DFT results

When YLuSi2O7 (C2) is calculated with r²SCAN (remark: doubtful: it includes the strain energy of another functional's geometry), the mixing energy relative to Lu2Si2O7 and Y2Si2O7 in the C2/m structure is -0.571 meV per atom.